Calculated properties

Ca₂Mg₃Pd₂ (C2/m), +2% (001) biaxial strain | PET-OMat-S (machine-learned potential) | strain energy per atom 3.515 meV atom⁻¹ | mean in-plane normal stress in the tension-positive convention 1.176 GPa
HfZrS₄ (P-3m1), +1.5% (0001) biaxial strain | rev-vdW-DF2 | strain energy per atom 4.808 meV atom⁻¹ | mean in-plane normal stress in the tension-positive convention 2.290 GPa